| formula | space group | case | functional | remark | result |
|---|---|---|---|---|---|
| Ru3Rh | P-6m2 | neutral Ru on the Rh site (Ru_Rh), simulation box of 36 atoms | r²SCAN | - | mean outward shift of the defect site's first shell of neighbours -0.013 Å; largest shift of a host atom 0.015 Å |
| ordered Hf0.25Zr0.25Ti0.5S2 | P2/m | - | PBE+D3(BJ) | - | bulk modulus 41 GPa |
| TiIrSi2 | P2_1/m | - | PET-OMat-S (machine-learned potential) | - | formation energy -0.61 eV per atom |
| VOClBr | Imm2 | - | vdW-DF-C09 | - | density of states within about 0.2 eV of the Fermi level 0.439 states/eV per atom; mean Fermi velocity 1.371 10⁵ m/s; spin polarisation near the Fermi level 99.88 %; largest spin moment on one atom 1.100 μB |
| ordered In0.4Ga0.4Al0.2P | R3m | - | PET-OMat-S+D3(BJ) (machine-learned potential) | - | volume 22.3 Å³ per atom |
| RbFe2As2 | I4/mmm | (101) facet, 10.7 Å thick | PBEsol | doubtful | mean distance to the nearest neighbour 2.510 Å; distance between the film's outermost nuclei 9.903 Å; shortest distance between two atoms 2.261 Å |
| CdZnTe2 | P3m1 | (11-20) surface, 4.5 Å film | PBE | - | ionization potential 5.61 eV |
| LiMnPO4 | I-4 | (100) surface, 7.2 Å film | PBEsol | - | surface energy 0.62 J/m² |
| Ru2Rh | C2/c | (001) facet, 4.2 Å thick | r²SCAN | - | work function 5.11 eV |
| HfTa2Si6 | C222 | - | SevenNet-0 (machine-learned potential) | - | volume 15.1 Å³ per atom |
| YSc2InN4 | R-3m | - | PBEsol | - | formation energy -1.45 eV per atom |
| rocksalt yttrium antimonide | - | (001) facet, 6.1 Å thick | PBE | doubtful | density of states within about 0.2 eV of the Fermi level 0.092 states/eV per atom |
| CuPt-ordered InAs0.5Sb0.5 | R3m | - | PET-MAD-S 1.6 (machine-learned potential) | - | volume 31.6 Å³ per atom |
| Ta5NbC3 | Cm | - | PBE | - | formation energy -0.60 eV per atom |
| ordered Mg0.5Zn0.5O | - | (010) thin film, thickness ≈ 11 Å, indexed as {10-10} in the underlying hexagonal cell, Sn substituted for the outermost Mg | optB88-vdW | - | ionization potential 5.67 eV |
| boron nitride | Cmc2_1 | C on the N site (C_N), 1-in-16 doping, with +1% equibiaxial strain parallel to (11-20) | PBEsol | - | lattice constant a 2.543 Å; lattice constant b 4.448 Å; lattice constant c 4.247 Å; mean distance from the doped site to its 4 nearest neighbours 1.585 Å; change in volume per atom 0.221 % |
| ZrMoN2 | P-6 | Pb substituting for Zr (3-fold site), 11.1% Pb | r²SCAN | - | density of states within about 0.4 eV of the Fermi level 0.252 states/eV per atom |
| ε-cobalt monosilicide | - | (001) facet, 8.9 Å thick | revPBE | doubtful: it includes the strain energy of another functional's geometry | surface energy 1.74 J/m² |
| gamma-lithium aluminum oxide | - | (001) facet, 7.8 Å thick | LDA | - | electron affinity 2.88 eV |
| ordered Zr0.5Ti0.5N | C2/m | - | BLYP | - | density of states within about 0.4 eV of the Fermi level 0.420 states/eV per atom |
| ZnSiCl6 | R-3 | (10-10) surface, 5.3 Å film | PBE | doubtful: the cells may differ in a second way, such as a distortion that only some of them made, so their differences needn't come from the stated change | mean distance to the nearest neighbour 2.117 Å; distance between the film's outermost nuclei 9.707 Å; shortest distance between two atoms 2.032 Å |
| TiCrCl6 | C2 | sheet, 2 layers | LDA | - | net magnetic moment 0.50 μB per atom |
| YScInN3 | Imm2 | (010) facet, 4.7 Å thick | r²SCAN+D3(BJ)-ATM | - | surface energy 1.18 J/m² |
| ordered BiTa0.5Nb0.5Se4 | - | 2D sheet | PET-OMAD-S+D3(BJ) (machine-learned potential) | - | formation energy -0.28 eV per atom |
| NiZnS4 | P2_1/c | - | PBEsol | - | density of states within about 0.4 eV of the Fermi level 0.477 states/eV per atom |
| HfTi2N3 | I4/mmm | Zr on the Ti site (Zr_Ti), Zr doping level: 10% | r²SCAN | - | density of states within about 0.4 eV of the Fermi level 0.362 states/eV per atom |
| B2 ScCu | Pm-3m | (110) surface, 9.2 Å film | revPBE | doubtful: it includes the strain energy of another functional's geometry | surface energy 1.17 J/m² |
| Na3As-type rubidium arsenide | - | (0001) facet, 5.4 Å thick | WC | - | electron affinity 0.60 eV |
| ordered PbTe0.25S0.25Se0.5 | P4mm | (110) facet, 6.1 Å thick | PBE | - | electron affinity 3.28 eV |
| KCoO2 | Cmme | - | LDA | - | lattice constant a 5.214 Å; lattice constant b 5.217 Å; lattice constant c 7.726 Å |
| Al8C3Si2Ge | Cm | - | PBE | - | mean distance from Si to its 4 nearest neighbours 2.523 Å; mean distance from Ge to its 4 nearest neighbours 2.570 Å |
| silica | Ima2 | N on the O site (N_O) (site 3 of 3), N doping level: 12.5% | PBE+D3(BJ) | - | net spin moment of the cell 1 μB; largest spin moment on one atom 0.287 μB |